At the r²SCAN+rVV10 level, polar orthorhombic (Pca21) HfO2 ((001) film at 0% biaxial strain) shows an average AIM (Bader) charge of Hf of 2.73 e and an average AIM (Bader) charge of O of -1.37 e.